Compound & Method & Remark & Result \\
\hline
Si₀.₅₆Ba₀.₃₁Al₀.₁₃O₁.₃₀₆N₀.₂₁₃ glass & r2SCAN with HSE06's shift & a learned potential made the glass & calculated Tauc gap 5.42 eV; refractive index at 633 nm 1.696 \\
(Al₂O₃)₀.₄₄₉(GeO₂)₀.₃₉₁(ZrO₂)₀.₁₅₉ glass & r²SCAN & a learned potential made the glass & static dielectric constant 10.1 \\
amorphous Si68Al32 oxynitride with 25% N & r2SCAN+rVV10 & a learned potential made the glass & density 2.695 g/cm³; Young's modulus 122 GPa; mean coordination of the cations 4.07; mean bond length 1.715 Å; formation energy -2.47 eV/atom \\
(Al₂O₃)₀.₂₉(HfO₂)₀.₅₅₁(Y₂O₃)₀.₁₅₉ glass & r2SCAN with HSE06's shift & a learned potential made the glass & calculated Tauc gap 5.68 eV; refractive index at 633 nm 1.937 \\
(ZrO₂)₀.₇₁(SiO₂)₀.₂₉ glass & r2SCAN with HSE06's shift & a learned potential made the glass & calculated Tauc gap 5.33 eV; refractive index at 633 nm 1.975 \\
Ge₃₃Te₆₁Se₆ glass (at.%) & r²SCAN & a learned potential made the glass & static dielectric constant 29.4 \\
amorphous Al46Ca25B19Si10 oxide & r2SCAN+rVV10 & a learned potential made the glass & density 2.816 g/cm³; Young's modulus 93.0 GPa; mean coordination of the cations 4.58; mean bond length 1.929 Å; formation energy -3.13 eV/atom \\
Si₀.₇₃Al₀.₂₇O₀.₅₀₉N₀.₉₀₄ glass & r2SCAN+rVV10 & a learned potential made the glass & density 2.965 g/cm³; Young's modulus 203 GPa; mean coordination of the cations 4.09; mean bond length 1.753 Å; formation energy -1.75 eV/atom \\
(In₂O₃)₀.₄₈₁(SnO₂)₀.₄(MgO)₀.₁₁₉ glass & r2SCAN+rVV10 & a learned potential made the glass & density 6.473 g/cm³; Young's modulus 106 GPa; mean coordination of the cations 5.55; mean bond length 2.119 Å; formation energy -1.84 eV/atom \\
amorphous Ta70Sc15Zr15 oxide & r2SCAN+rVV10 & a learned potential made the glass & density 7.032 g/cm³; Young's modulus 108 GPa; mean coordination of the cations 5.96; mean bond length 2.023 Å; formation energy -3.21 eV/atom \\
(In₂O₃)₀.₉₀₅(SiO₂)₀.₀₉₅ glass & r2SCAN+rVV10 & a learned potential made the glass & density 6.649 g/cm³; Young's modulus 111 GPa; mean coordination of the cations 5.55; mean bond length 2.143 Å; formation energy -1.85 eV/atom \\
Hf₀.₆₈La₀.₃₂O₁.₀₃₈N₀.₅₃₅ glass & r2SCAN+rVV10 & a learned potential made the glass & density 8.510 g/cm³; Young's modulus 118 GPa; mean coordination of the cations 6.05; mean bond length 2.261 Å; formation energy -3.01 eV/atom \\
(Ta₂O₅)₀.₇₇(La₂O₃)₀.₂₃ glass & r2SCAN with HSE06's shift & a learned potential made the glass & calculated Tauc gap 4.78 eV; refractive index at 633 nm 2.093 \\
Si₅₃H₃₆N₁₁ glass (mass density 2.211 g cm⁻³) & r2SCAN with HSE06's shift & a learned potential made the glass; this method failed a lab check: refractive index & refractive index at 633 nm 3.170 \\
amorphous Hf94Si6 oxynitride with 14% N & r²SCAN & a learned potential made the glass & static dielectric constant 19.3 \\
(ZnO)₀.₅₇₁(In₂O₃)₀.₁₆₁(SnO₂)₀.₁₈₆(Ga₂O₃)₀.₀₈₁ glass & r2SCAN with HSE06's shift & a learned potential made the glass & refractive index at 633 nm 2.080 \\
Ge₂₂Sb₁₀Te₂₉Se₃₉ glass (at.%) & r2SCAN with HSE06's shift & a learned potential made the glass & refractive index at 1550 nm 3.210 \\
amorphous Sb10Ge9Se81 & r2SCAN with HSE06's shift & a learned potential made the glass; this method failed a lab check: Tauc gap, between like materials & calculated Tauc gap 1.48 eV \\
Sb₁₁Te₅₉Se₃₀ glass (at.%) & r2SCAN with HSE06's shift & a learned potential made the glass & refractive index at 1550 nm 4.454 \\
Si₀.₆₁Ba₀.₂₅Al₀.₁₄O₀.₉₁₁N₀.₅₁₃ glass & r2SCAN with HSE06's shift & a learned potential made the glass & calculated Tauc gap 4.77 eV; refractive index at 633 nm 1.767 \\
Zr₀.₈Al₀.₂O₀.₈₇₂N₀.₆₈₅ glass & r2SCAN with HSE06's shift & a learned potential made the glass & calculated Tauc gap 3.16 eV; refractive index at 633 nm 2.444 \\
Ge₃₀Te₁₉Se₅₁ glass (at.%) & r²SCAN & a learned potential made the glass & static dielectric constant 10.6 \\
(In₂O₃)₀.₆₄₅(Ga₂O₃)₀.₁₇₃(SiO₂)₀.₁₈₂ glass & r2SCAN with HSE06's shift & a learned potential made the glass & refractive index at 633 nm 2.018 \\
amorphous Co60Hf19B16Si5 & r²SCAN & a learned potential made the glass & density 10.19 g/cm³; mean coordination 11.8; mean bond length 2.539 Å; formation energy -0.188 eV/atom \\
amorphous Si62Na31Zr7 oxide & r²SCAN & a learned potential made the glass & static dielectric constant 5.95 \\
Si₀.₅₉Al₀.₃Zr₀.₁₁O₁.₀₄₄N₀.₅₃₈ glass & r2SCAN with HSE06's shift & a learned potential made the glass & calculated Tauc gap 4.03 eV; refractive index at 633 nm 1.823 \\
amorphous Ta92Ge8 oxide & r2SCAN+rVV10 & a learned potential made the glass & density 7.311 g/cm³; Young's modulus 96.9 GPa; mean coordination of the cations 5.56; mean bond length 1.942 Å; formation energy -2.93 eV/atom \\
amorphous Al51B22Ba16Si11 oxide & r2SCAN+rVV10 & a learned potential made the glass & density 3.214 g/cm³; Young's modulus 72.4 GPa; mean coordination of the cations 4.58; mean bond length 2.002 Å; formation energy -3.09 eV/atom \\
Ge₄₀Te₂₇S₃₃ glass (at.%) & r2SCAN with HSE06's shift & a learned potential made the glass; this method failed a lab check: Tauc gap, between like materials & calculated Tauc gap 0.889 eV \\
(HfO₂)₀.₆₅(BaO)₀.₃₅ glass & r2SCAN with HSE06's shift & a learned potential made the glass & calculated Tauc gap 5.34 eV; refractive index at 633 nm 1.963 \\
Si₇₄H₂₆ glass (mass density 2.272 g cm⁻³) & r²SCAN & a learned potential made the glass & static dielectric constant 13.6 \\
(In₂O₃)₀.₈₀₂(HfO₂)₀.₁₉₈ glass & r2SCAN with HSE06's shift & a learned potential made the glass & refractive index at 633 nm 2.113 \\